Compound; Symmetry; Case; experiment; Functional; Remark; Result
copper scandium titanium oxide CuScTi₁₀O₂₂; C2/m, No. 12; -; -; r2SCAN+U; -; "density 3.85 g/cm³; energy above competing phases 25 meV/atom"
B2 CoFe; Pm3̄m, No. 221; -; ordered moment 3 μB (B2, for Fe, ordered alloy, approximate value, polarised neutron diffraction), saturation magnetisation 2.433 T (wairauite); r2SCAN; -; "largest atomic moment 3.09 μB; magnetisation 2.46 T; size of the spin polarisation at Fermi level 18 %; lead of parallel spins over the best other order 339 meV per magnetic atom"
potassium niobium oxide KNbO₂; Cm, No. 8; -; -; r2SCAN; -; "depth of the self-trapped electron's level 0.74 eV; electron self-trapping energy 0.32 eV"
copper vanadium oxide CuV₂O₆; P1̄, No. 2; -; -; r2SCAN+U; -; "density 4.15 g/cm³; energy above competing phases 41 meV/atom"
silver tin telluride Ag₂SnTe₃; Imm2, No. 44; -; -; r2SCAN+rVV10; -; formation energy -0.12 eV/atom
silver lead zinc sulfide Ag₂PbZnS₄; I4̄, No. 82; -; -; r2SCAN+rVV10; -; volume 23.3 Å³/atom
Ti2TaNbC4; R-3m; -; -; r2SCAN; -; bulk modulus 292 GPa
CuF₆P; R3̄, No. 148; -; -; r2SCAN+rVV10; -; bulk modulus 34 GPa
NaSe₂Si; P1̄, No. 2; -; -; r2SCAN+rVV10; -; "shear modulus 14 GPa; Young's modulus 33 GPa"
intermetallic Zr₂W₃Re(011̄2) surface; R3̄m, No. 166; -; -; LDA; -; surface energy 3.46 J/m2
Mn₂O₁₂Si₄Ti; P1̄, No. 2; compare: mixture; -; RPBE; -; "volume in RPBE 14.43 Å³ per atom; formation energy in RPBE -2.357 eV per atom; largest moment on an atom in RPBE 3.90 μB"
vanadium fluoride VF₅; P4̄, No. 81; -; -; HSE06; -; theoretical band gap 4.87 eV
CaGd₂La₂MgO₁₂Si₂; I4₁/acd, No. 142; -; -; an estimate of Ce³⁺'s light (r2SCAN+U ΔSCF and a learned potential's force constants, scaled to measurement); -; estimated energy of Ce³⁺'s 5d-4f emission 2.23 eV
potassium lithium lead oxide K₇LiPb₈O₁₂; P1, No. 1; (001) surface plane; -; r2SCAN; -; surface energy 0.36 J/m2
cobalt molybdenum nitride CoMoN₂; P6₃/mmc, No. 194; -; -; r2SCAN; -; "density 7.96 g/cm³; energy above competing phases 102 meV/atom; cohesive energy 5.24 eV/atom; states at Fermi level 0.01 per eV per atom"
AuSbTeO6; C2; (001) surface, on: cation; -; r2SCAN; -; "adsorption energy of H2O on a metal or metalloid ion -1.29 eV; adsorption energy of NH3 on a metal or metalloid ion -2.12 eV; adsorption energy of H2O on a metal or metalloid ion less that of NH3 0.83 eV"
intermetallic PdPt₃Bi₄(112̄0) surface; P3̄m1, No. 164; -; -; PBEsol; -; work function 4.38 eV
hafnium osmium silicide Hf₂OsSi₂; P4/mbm, No. 127; (100) surface plane; -; r2SCAN; -; work function 4.19 eV
intermetallic BaSrPt; R3m, No. 160; -; -; r2SCAN+rVV10; -; "density 5.66 g/cm³; energy above competing phases 31 meV/atom; cohesive energy 4.07 eV/atom; states at Fermi level 0.37 per eV per atom"
Li₂O₄SiSr(131) surface; Ama2, No. 40; -; -; r2SCAN; perhaps lowered by a distortion; surface energy 1.06 J/m2
NaSbTe₃O₁₂·H₂O; P1, No. 1; -; -; the study of doping limits (r2SCAN, against HSE06's band edges); -; n-type doping limit below the conduction-band bottom -0.94 eV
iron cobalt arsenide Fe₃CoAs₈; P2/m, No. 10; -; -; r2SCAN; -; volume 15.3 Å³/atom
mercury indium aluminum sulfide HgInAlS₄; I4̄, No. 82; -; -; r2SCAN; -; "theoretical least direct gap 2.08 eV; theoretical band gap with spin-orbit coupling 2.07 eV"
GeP₃Si₂; P4/m, No. 83; -; -; r2SCAN; -; volume 26.0 Å³/atom
vanadium sulfide V₅S₉; P3̄m1, No. 164; -; -; r2SCAN; -; volume 17.9 Å³/atom
copper cadmium gallium telluride CuCd₂GaTe₄; I4̄2m, No. 121; -; -; HSE06; -; theoretical band gap 1.33 eV
lithium magnesium zirconium nitride Li₄MgZr₃N₆; R3̄m, No. 166; -; -; r2SCAN; -; formation energy -1.39 eV/atom
AcBiO₂Te; Cmcm, No. 63; -; -; r2SCAN+rVV10; -; "density 8.88 g/cm³; energy above competing phases 3 meV/atom; cohesive energy 5.07 eV/atom"
calcium iridium arsenide Ca₂IrAs; Amm2, No. 38; -; -; r2SCAN+rVV10; -; bulk modulus 63 GPa
copper magnesium manganese oxide CuMg₈Mn₇O₂₄; P1̄, No. 2; -; -; r2SCAN+U; -; volume 9.7 Å³/atom
platinum silicide Pt₅Si₉; P6₃/mmc, No. 194; -; -; r2SCAN; -; "density 9.13 g/cm³; energy above competing phases 24 meV/atom; cohesive energy 5.50 eV/atom; states at Fermi level 0.17 per eV per atom"
calcium yttrium hafnium selenide CaY₂HfSe₆; C2/m, No. 12; -; -; r2SCAN+rVV10; -; energy of a vacancy of Se in a face 4.35 eV